Calculated properties

Crystal & Space group & System & Functional & Remark & Result \\
\hline
a-In–Ga–Zn–O with cation ratio In:Ga:Zn = 2:1:2 & - & hydroxyl's O at interstitial H (charge -1; with two electrons trapped on metals) & LAK ΔSCF on r²SCAN geometries & a learned potential made the glass; without the cell's charged background, about 0.2 eV higher per unit of positive charge; most sites may ionize in a larger cell; some sites aren't minima in HSE06; most sites include a lasting rearrangement of the glass; most sites are probably less stable than at charge +1 & mean core-level binding-energy shift ΔEB of O 1s (6 sites bonded to 1 In and 2 Zn, zero at the O average of the defect-free film) 1.11 eV \\
a-In-Ga-O (cation ratio In:Ga = 2:1) & - & O atom (of a hydroxyl; neighbours In at 2.09 Å (which has 6 O), In at 2.32 Å (6 O), In at 2.39 Å (7 O); H at 0.986 Å; 0.99 Å from the defect) at interstitial H (charge -1; as a hydroxyl; nearest metals In at 2.1 Å, In at 2.4 Å, In at 2.4 Å, In at 2.7 Å and In at 2.8 Å) & r²SCAN ΔSCF & a learned potential made the glass; the structure isn't a minimum in HSE06; it may ionize in a larger cell; metals trap two of the electrons, and in HSE06 such forms are almost never as stable as charge +1; without the cell's charged background, about 0.2 eV higher per unit of positive charge & O 1s XPS binding energy shift vs. the mean over O atoms in the defect-free film 0.92 eV \\
a-Ga-Zn-O (cation ratio Ga:Zn = 1:5) & - & O atom (of a hydroxyl; neighbours Zn at 2.05 Å (which has 4 O), Zn at 2.13 Å (4 O), Zn at 2.47 Å (5 O); H at 0.965 Å; 0.97 Å from the defect) at interstitial H (charge -1; as a hydroxyl; nearest metals Zn at 2.4 Å, Zn at 2.6 Å, Zn at 2.7 Å, Zn at 2.7 Å and Zn at 2.7 Å) & HSE06 ΔSCF on r²SCAN geometries & a learned potential made the glass; metals trap two of the electrons, and in HSE06 such forms are almost never as stable as charge +1; includes a lasting rearrangement of the glass; without the cell's charged background, about 0.2 eV higher per unit of positive charge & O 1s XPS binding energy shift vs. the mean over O atoms in the defect-free film 0.76 eV \\
amorphous Ga-Zn oxide (Ga:Zn = 1:1) & - & O atom (of a hydroxyl; neighbours Ga at 1.85 Å (which has 4 O), Zn at 1.97 Å (4 O); H at 0.971 Å; 0.97 Å from the defect) at interstitial H (charge +1; as a hydroxyl; nearest metals Ga at 2.4 Å, Zn at 2.6 Å, Ga at 2.7 Å, Zn at 2.9 Å and Ga at 3.1 Å) & LAK ΔSCF on r²SCAN geometries & a learned potential made the glass; without the cell's charged background, about 0.2 eV higher per unit of positive charge & O 1s XPS binding energy shift vs. the mean over O atoms in the defect-free film 1.72 eV \\
beta-Ga2O3 & C2/m & Ca on Ga's site next to Si on Ga's site, charge 0, on the Ga site with 6 O at 1.94 to 2.07 Å and the Ga site with 4 O at 1.84 to 1.87 Å, atom: O with 1 Si at 1.61 Å, 1 Ga at 1.85 Å and 1 Ca at 2.23 Å, 1.6 Å from the defect & r²SCAN ΔSCF & such values missed their lab check & O 1s binding energy shift with respect to the corresponding site in the pristine bulk 0.46 eV; ΔEB(O 1s) relative to the perfect-crystal O site average 0.58 eV; initial-state contribution to the O 1s core-level shift relative to the same site in the perfect crystal -0.06 eV; ΔEB(O 1s) due to final-state effects (vs. the same site in the pristine host) 0.52 eV \\
amorphous HfO2 film on amorphous Al2O3 & - & O atom (bonded to 1 H at 0.97 Å, 1 Al at 1.80 Å and 1 Hf at 2.15 Å; bonded to the added H; 0.5 Å into the amorphous HfO2 from the interface) at an O vacancy with added H (charge +3; 1.2 Å into the amorphous HfO2 from the interface) in a stack & HSE06 ΔSCF & atoms' shifts narrowly missed their lab check; one small model of the interface; includes a wider rearrangement of the stack; atoms move off their sites; the passivant doesn't stay bonded at the defect & change in the same atom's O 1s binding energy on introducing the defect 1.94 eV \\
amorphous In-Ga-Zn oxide (In:Ga:Zn = 3:2:1) & - & O atom (neighbours Zn at 1.98 Å (which has 4 O), In at 2.11 Å (5 O), In at 2.24 Å (5 O), In at 2.26 Å (5 O); 2.55 Å from the defect) at an O vacancy holding one H (charge -1; as H on metal; the missing O was bonded to 1 In, 1 Ga and 2 Zn; nearest metals Ga at 1.8 Å, Zn at 2.1 Å, In at 2.4 Å, Zn at 2.7 Å and Ga at 3.2 Å) & HSE06 ΔSCF on r²SCAN geometries & not checked against measurements; a learned potential made the glass; it may ionize in a larger cell; metals trap two of the electrons, and in HSE06 such forms are almost never as stable as charge +1; without the cell's charged background, about 0.2 eV higher per unit of positive charge & O 1s XPS binding energy shift vs. the mean over O atoms in the defect-free film 0.06 eV \\
Hf0.5Zr0.5O2 (orthorhombic, (100) orientation) on SiO2 (amorphous) & - & O atom (bonded to 2 Si at 1.65 to 1.86 Å, 1 La at 2.46 Å and 1 Hf at 2.58 Å; bonded to the added La; 0.5 Å into the amorphous SiO2 from the interface) at an O vacancy with 2 La in place of Hf and Zr beside it (charge -2; 0.8 Å into the orthorhombic Hf0.5Zr0.5O2 from the interface) in a stack & r²SCAN ΔSCF on HSE06 geometries & atoms' shifts narrowly missed their lab check; one small model of the interface; the alloy is an ordered stand-in; includes this model's interface dipole & O 1s BE shift with respect to the mean line of pristine o-Hf0.5Zr0.5O2 0.89 eV \\
a-In–Ga–Zn–O with cation ratio In:Ga:Zn = 5:1:3 & - & O atom (neighbours Ga at 1.87 Å (which has 4 O), Zn at 1.96 Å (4 O), Zn at 2.04 Å (5 O), Zn at 2.08 Å (4 O)), no defects, quench #5 & r²SCAN ΔSCF & not checked against measurements; a learned potential made the glass & O 1s XPS binding energy shift vs. the mean over O atoms in the defect-free film 0.72 eV \\
amorphous HfO2 film on amorphous In3GaZn2O8 & - & O atom (bonded to 1 H at 0.98 Å, 1 Ga at 2.11 Å, 1 In at 2.24 Å and 1 Hf at 2.33 Å; bonded to the added H; 1.9 Å into the amorphous In3GaZn2O8 from the interface) at N on O's site with added H (charge +5; spin moment 1 μB; 1.8 Å into the amorphous In3GaZn2O8 from the interface) in a stack & r²SCAN ΔSCF on HSE06 geometries & atoms' shifts narrowly missed their lab check; one small model of the interface; the mean of any spin-split line; includes a wider rearrangement of the stack; atoms move off their sites & EB − ⟨EB⟩ for O 1s (average taken inside the amorphous In3GaZn2O8 without the defect) 2.27 eV \\
heterostructure of SiO2 on 4H-SiC with (11-20) substrate orientation & - & O atom (bonded to 2 Si at 1.62 to 1.63 Å with an angle of 139°; 3.2 Å from the defect's centre; 3.5 Å into the amorphous SiO2 from the other interface) at interstitial C (charge -1; spin moment 1 μB; 4.5 Å into the amorphous SiO2 from the interface) in a stack & HSE06 ΔSCF & atoms' shifts narrowly missed their lab check; one small model of the interface; the mean of any spin-split line & change in the same atom's O 1s binding energy on introducing the defect -0.31 eV \\
amorphous Ta2O5 sandwiched between TiN(001) electrodes with 5.2 additional O atoms/nm² & - & O atom (bonded to 2 Ta at 1.88 to 1.97 Å with an angle of 138°; 2.5 Å from the defect's centre; 4.1 Å into the amorphous Ta2O5 from the electrode's outer plane) at interstitial O (1.8 Å into the amorphous Ta2O5 from the electrode's outer plane) in a stack & PBEsol ΔSCF on r²SCAN geometries & atoms' shifts narrowly missed their lab check; one small model of the interface; includes a wider rearrangement of the stack & change in the same atom's O 1s binding energy on introducing the defect -0.51 eV; O 1s initial-state shift referenced to the same atom without the defect -0.42 eV; contribution of final-state screening to the oxygen 1s XPS shift compared with the same atom without the defect -0.09 eV \\
hydroxylated wz-ZnO(0001) (5.6 μ-OH nm⁻²) & - & O atom (bonded to 2 H, and to Zn of the surface; donating 2 H bonds to O) of intact adsorbed H2O, surface coverage 0.92 nm⁻² & HSE06 ΔSCF on r²SCAN+rVV10 geometries & not checked against measurements; the slab has an unscreened polarization field; a bond of the surface opens & O 1s CLS relative to O coordinated to 2 H in an isolated H2O molecule -4.52 eV \\
bixbyite Sc2O3 & - & vacancy–hydrogen defect pair (V_O–H_i), charge -1, atom: O with 4 Sc at 2.02 to 2.12 Å, 2.3 Å from the defect & HSE06 ΔSCF on r²SCAN geometries & such values missed their lab check & O 1s core-level shift relative to the perfect crystal -0.45 eV \\
a-In-Zn-O (cation ratio In:Zn = 1:5) & - & O atom (neighbours Zn at 1.98 Å (which has 4 O), Zn at 2.01 Å (4 O), Zn at 2.02 Å (4 O), Zn at 2.14 Å (4 O), Zn at 2.24 Å (4 O); 2.37 Å from the defect) at an O vacancy (charge +2; the missing O was bonded to 4 Zn; nearest metals Zn at 1.7 Å, Zn at 2.4 Å, Zn at 2.7 Å, Zn at 2.9 Å and In at 3.1 Å) & HSE06 ΔSCF on r²SCAN geometries & not checked against measurements; a learned potential made the glass; includes a lasting rearrangement of the glass; without the cell's charged background, about 0.2 eV higher per unit of positive charge & O 1s XPS binding energy shift vs. the mean over O atoms in the defect-free film 0.57 eV \\
amorphous SiO2 film on amorphous InGaZnO4 & - & O atom (bonded to 2 In at 2.07 to 2.11 Å and 1 W at 2.22 Å; bonded to the added W; 6.0 Å into the amorphous InGaZnO4 from the other interface) at W on Ga's site with added H (charge +4; 6.8 Å into the amorphous InGaZnO4 from the interface) in a stack & r²SCAN ΔSCF on HSE06 geometries & atoms' shifts narrowly missed their lab check; one small model of the interface; includes a wider rearrangement of the stack; an unsure alignment & EB − ⟨EB⟩ for O 1s (average taken inside the amorphous InGaZnO4 without the defect) 0.67 eV \\
a-In–Ga–Zn–O with cation ratio In:Ga:Zn = 1:3:6 & - & O atom (neighbours Zn at 1.85 Å (which has 3 O), Zn at 2.03 Å (4 O), Zn at 2.07 Å (4 O), In at 2.18 Å (5 O)), no defects, quench #8 & HSE06 ΔSCF on r²SCAN geometries & not checked against measurements; a learned potential made the glass & O 1s XPS binding energy shift vs. the mean over O atoms in the defect-free film 0.01 eV \\
bare diamond(100), with symmetric dimers (2×1) & - & O atom (in C2H3O2; bonded to C, and to C of the surface; one of 2 alike) of reacted acetic acid (split into C2H3O2 (on C) and H (on C)), surface coverage 0.99 nm⁻² & HSE06 ΔSCF on r²SCAN+rVV10 geometries & not checked against measurements; other products may be lower & ΔBE(O 1s) vs. O bonded to C in AcOH(g) -0.67 eV \\
bare GaN(10-10) & - & O atom (in O4Ru; bonded to Ru, and to Ga of the surface) of reacted RuO4 (split into O3Ru (on Ga and N) and O (on Ga)), coverage 1.01 per nm² & HSE06 ΔSCF on r²SCAN+rVV10 geometries & not checked against measurements; other products may be lower; less sure, as electrons probably drifted into a level that the hole pulls down & ΔBE(O 1s) vs. O bonded to Ru in RuO4(g) -4.12 eV \\
bare (110) surface of rutile TiO2 & - & O atom (in C2H3O2; bonded to C, and to Ti of the surface; one of 2 alike) of reacted acetic acid (split into C2H3O2 (on Ti) and H (on O)), surface coverage 0.87 nm⁻² & r²SCAN ΔSCF on r²SCAN+rVV10 geometries & not checked against measurements; other products may be lower & ΔBE(O 1s) vs. O bonded to C in AcOH(g) -0.30 eV; initial-state contribution to the O 1s core-level shift relative to O bonded to C in gas-phase AcOH 2.01 eV; O 1s BE shift due to final-state effects, referenced to O bound to C in AcOH vapor -2.31 eV \\
a-HfO2 on monolayer WSe2 & - & O atom (bonded to 1 H at 0.96 Å and 2 Hf at 2.07 to 2.19 Å; 2.6 Å from the defect's centre; 1.6 Å into the amorphous HfO2 from the interface) at interstitial H (charge -1; 1.2 Å into the amorphous HfO2 from the interface) in a stack & PBEsol ΔSCF on HSE06+D3(BJ) geometries & atoms' shifts narrowly missed their lab check; one small model of the interface & EB − ⟨EB⟩ for O 1s (average taken inside the amorphous HfO2 without the defect) 0.88 eV; O 1s core-level shift in the initial-state approximation, relative to the average for atoms inside the amorphous HfO2 in the absence of the defect 0.12 eV; total minus initial-state O 1s BE shift, both measured from the mean line inside the amorphous HfO2 with the defect absent 0.76 eV \\
HfZrO4 & Pc & La on Hf's site next to Ta on Hf's site, polar orthorhombic phase, Hf and Zr in alternate (001) planes, charge 0, atom: O with 1 Zr at 2.02 Å, 1 Hf at 2.05 Å and 1 La at 2.22 Å, 2.2 Å from the defect & r²SCAN ΔSCF & such values missed their lab check & O 1s binding energy shift with respect to the corresponding site in the pristine bulk -0.27 eV; ΔEB(O 1s) relative to the perfect-crystal O site average -0.49 eV; initial-state contribution to the O 1s core-level shift relative to the same site in the perfect crystal -0.30 eV; ΔEB(O 1s) due to final-state effects (vs. the same site in the pristine host) 0.03 eV \\
amorphous In-Ga-Zn oxide (In:Ga:Zn = 4:1:1) & - & O atom (neighbours In at 2.12 Å (which has 6 O), In at 2.15 Å (4 O), In at 2.22 Å (6 O), In at 2.33 Å (5 O); 2.38 Å from the defect) at an O vacancy (charge 0; the missing O was bonded to 4 In; nearest metals In at 1.6 Å, In at 1.9 Å, In at 2.0 Å, In at 2.7 Å and In at 3.6 Å) & LAK ΔSCF on r²SCAN geometries & not checked against measurements; a learned potential made the glass & O 1s XPS binding energy shift vs. the mean over O atoms in the defect-free film -0.08 eV \\
a-In–Ga–Zn–O with cation ratio In:Ga:Zn = 2:3:1 & - & O atom (of a hydroxyl; neighbours In at 2.11 Å (which has 5 O), In at 2.46 Å (6 O), In at 2.51 Å (5 O); H at 0.977 Å; 0.98 Å from the defect) at interstitial H (charge -1; as a hydroxyl; nearest metals In at 2.6 Å, Ga at 2.8 Å, In at 2.9 Å, Ga at 3.0 Å and In at 3.1 Å) & HSE06 ΔSCF on r²SCAN geometries & a learned potential made the glass; metals trap two of the electrons, and in HSE06 such forms are almost never as stable as charge +1; includes a lasting rearrangement of the glass; without the cell's charged background, about 0.2 eV higher per unit of positive charge & O 1s XPS binding energy shift vs. the mean over O atoms in the defect-free film 1.21 eV \\